orthorhombic Hf₃TiNb₂CoSb₂ in Amm2, orthorhombic | PBEsol | K_0: 150 GPa
B19 TiPd in Pmma, (100) surface, 13.6 Å film | HSE06 | WF: 4.0 eV
Ni6CuAgSnPb11 in Pm | LDA (remark: doubtful: it includes the strain energy of another functional's geometry) | ΔH_f: 0.2 eV per atom
rhombohedral Sc₄Ag₂ZnGa (112̄0) in R3̄m, rhombohedral, thickness t = 9.5 Å | HSE06 | calculated energy gap: 0.0 eV